compound, space group, theory, frequency of the lowest Γ-point optical mode (negative values denote imaginary frequencies) [cm⁻¹]
monoclinic Ta₂NiS₆, "C2/m, No. 12", rVV10, 61.07